* monoclinic HfO2, H-F pair (H(i)–F(i)), net spin 1 μB at charge +1 and 0 μB at charge 0: HISS (remark: such values missed their lab check) E_em^vert (e⁻ capture, initial q = +1) 3.34 eV